Relaxed structures from a DFT study of these cases:
- interstitial O in Ni3Si (Pm-3m)
- off-center O on Si's site in Ni3Si (Pm-3m)
- off-center O on Ni's site in Ni3Si (Pm-3m)

They can include metastable forms and reference structures, such as a clean host or a free molecule. Learned potentials proposed many of the starting structures, and made any amorphous part.

A periodic cell (Ni161OSi54), relaxed in r2SCAN:
216
Lattice="10.394 0 10.394 0 10.394 10.394 -10.394 0 10.394" pbc="T T T"
O 0 0.989 2.476
Si -3.427 0.012 3.452
Si 3.427 0.012 3.452
Ni -5.183 0.004 5.191
Ni 5.183 0.004 5.191
Ni -3.445 1.731 5.174
Ni 3.445 1.731 5.174
Ni -1.73 3.481 5.222
Ni 1.73 3.481 5.222
Ni 0 1.755 5.261
Ni -5.178 1.734 6.921
Ni -1.755 1.73 6.943
Ni 1.755 1.73 6.943
Ni 5.178 1.734 6.921
Si -3.469 3.466 6.934
Si 0 3.473 6.948
Si 3.469 3.466 6.934
Ni -5.204 0.003 8.661
Ni -1.734 0 8.669
Ni 1.734 0 8.669
Ni 5.204 0.003 8.661
Ni -3.471 1.733 8.677
Ni 0 1.733 8.659
Ni 3.471 1.733 8.677
Ni -1.735 3.465 8.664
Ni 1.735 3.465 8.664
Ni -3.47 5.194 8.665
Ni 0 5.197 8.662
Ni 3.47 5.194 8.665
Si -6.948 0.01 10.4
Si -3.474 0.003 10.397
Si 0 0.001 10.397
Si 3.474 0.003 10.397
Si 6.948 0.01 10.4
Ni -5.215 1.733 10.396
Ni -1.73 1.734 10.396
Ni 1.73 1.734 10.396
Ni 5.215 1.733 10.396
Si -3.473 3.462 10.396
Si 0 3.463 10.396
Si 3.473 3.462 10.396
Ni -1.735 5.195 10.393
Ni 1.735 5.195 10.393
Si -3.469 6.925 10.392
Si 0 6.91 10.385
Si 3.469 6.925 10.392
Ni -1.73 8.636 10.378
Ni 1.73 8.636 10.378
Ni -5.21 0.009 12.126
Ni -1.739 0.003 12.125
Ni 1.739 0.003 12.125
Ni 5.21 0.009 12.126
Ni -6.968 1.74 12.118
Ni -3.472 1.737 12.122
Ni 0 1.729 12.13
Ni 3.472 1.737 12.122
Ni 6.968 1.74 12.118
Ni -5.215 3.463 12.126
Ni -1.73 3.463 12.125
Ni 1.73 3.463 12.125
Ni 5.215 3.463 12.126
Ni -3.471 5.182 12.126
Ni 0 5.2 12.125
Ni 3.471 5.182 12.126
Ni -5.178 6.937 12.125
Ni -1.755 6.916 12.128
Ni 1.755 6.916 12.128
Ni 5.178 6.937 12.125
Ni 0 8.598 12.104
Ni -3.445 8.685 12.128
Ni 3.445 8.685 12.128
Ni -5.21 1.733 13.85
Ni 5.21 1.733 13.85
Si -6.948 3.459 13.849
Si 6.948 3.459 13.849
Si -3.474 0.004 13.855
Si 0 0.003 13.856
Si 3.474 0.004 13.855
Ni -1.739 1.733 13.856
Ni 1.739 1.733 13.856
Ni -8.71 1.801 13.863
Ni 8.71 1.801 13.863
Si -3.474 3.461 13.855
Si 0 3.462 13.857
Si 3.474 3.461 13.855
Ni -8.653 5.209 13.862
Ni -5.204 5.198 13.855
Ni -1.734 5.189 13.859
Ni 1.734 5.189 13.859
Ni 5.204 5.198 13.855
Ni 8.653 5.209 13.862
Si -3.467 6.922 13.861
Si 0 6.912 13.861
Si 3.467 6.922 13.861
Ni -5.183 8.668 13.854
Ni -1.722 8.653 13.863
Ni 1.722 8.653 13.863
Ni 5.183 8.668 13.854
Si 0 10.2 14.053
Ni -1.737 0.003 15.585
Ni 1.737 0.003 15.585
Ni -3.474 1.734 15.587
Ni 0 1.731 15.583
Ni 3.474 1.734 15.587
Ni -5.211 3.462 15.584
Ni -1.734 3.462 15.588
Ni 1.734 3.462 15.588
Ni 5.211 3.462 15.584
Ni -6.927 5.202 15.59
Ni -3.472 5.185 15.589
Ni 0 5.194 15.592
Ni 3.472 5.185 15.59
Ni 6.927 5.202 15.59
Ni -5.193 6.931 15.59
Ni -1.75 6.912 15.598
Ni 1.75 6.912 15.598
Ni 5.193 6.931 15.59
Ni -3.463 8.662 15.59
Ni 3.463 8.662 15.59
Ni -1.722 10.39 15.6
Ni 1.722 10.39 15.6
Ni 0 8.589 15.664
Si -3.475 0.003 17.313
Si 0 0.003 17.31
Si 3.475 0.003 17.313
Ni -1.736 1.732 17.314
Ni 1.736 1.732 17.314
Si -3.47 3.462 17.32
Si 0 3.462 17.318
Si 3.47 3.462 17.32
Ni -8.657 5.205 17.328
Ni -5.197 5.196 17.323
Ni -1.735 5.189 17.325
Ni 1.735 5.189 17.325
Ni 5.197 5.196 17.323
Ni 8.657 5.205 17.328
Si -6.924 6.932 17.321
Si -3.466 6.926 17.326
Si 0 6.905 17.348
Si 3.466 6.926 17.326
Si 6.924 6.932 17.321
Ni -5.193 8.663 17.322
Ni -1.75 8.655 17.341
Ni 1.75 8.655 17.341
Ni 5.193 8.663 17.322
Si -3.467 10.392 17.331
Si 0 10.392 17.341
Si 3.467 10.392 17.331
Ni -3.464 1.733 19.042
Ni 0 1.731 19.036
Ni 3.464 1.733 19.042
Ni -8.657 6.925 19.048
Ni 8.657 6.925 19.048
Ni -8.653 10.391 19.043
Ni 8.653 10.391 19.043
Ni -5.19 3.463 19.057
Ni -1.733 3.465 19.053
Ni 1.733 3.465 19.053
Ni 5.19 3.463 19.057
Ni -3.464 5.196 19.057
Ni 0 5.192 19.061
Ni 3.464 5.196 19.057
Ni -5.197 6.93 19.057
Ni -1.735 6.928 19.064
Ni 1.735 6.928 19.064
Ni 5.197 6.93 19.057
Ni -6.927 8.663 19.051
Ni -3.472 8.663 19.067
Ni 0 8.661 19.059
Ni 3.472 8.663 19.067
Ni 6.927 8.663 19.051
Ni -1.679 1.74 20.775
Ni 1.679 1.74 20.775
Si -3.443 3.457 20.796
Si 0 3.468 20.785
Si 3.443 3.457 20.796
Ni -5.19 5.196 20.79
Ni -1.733 5.2 20.788
Ni 1.733 5.2 20.788
Ni 5.19 5.196 20.79
Si -3.47 6.933 20.791
Si 0 6.934 20.791
Si 3.47 6.933 20.791
Ni -5.211 8.669 20.791
Ni -1.734 8.665 20.791
Ni 1.734 8.665 20.791
Ni 5.211 8.669 20.791
Ni -1.679 3.477 22.513
Ni 1.679 3.477 22.513
Ni -3.464 5.21 22.519
Ni 0 5.217 22.521
Ni 3.464 5.21 22.519
Ni -1.736 6.938 22.52
Ni 1.736 6.938 22.52
Ni -3.474 8.665 22.519
Ni 0 8.669 22.521
Ni 3.474 8.665 22.519
Ni -8.71 10.39 22.451
Ni 8.71 10.39 22.451
Si 0 6.942 24.25
Si 0 3.563 24.305
Si -3.475 6.94 24.25
Si 3.475 6.94 24.25
Ni -1.737 8.668 24.25
Ni 1.737 8.668 24.25
Ni 0 5.225 25.998
Ni -1.741 6.939 25.983
Ni 1.741 6.939 25.983
Ni -3.475 8.669 25.978
Ni 0 8.666 25.981
Ni 3.475 8.669 25.978
Si 0 6.934 27.713
Ni -1.741 8.664 27.708
Ni 1.741 8.664 27.708
Ni 0 8.649 29.422
Si 0 10.342 31.084
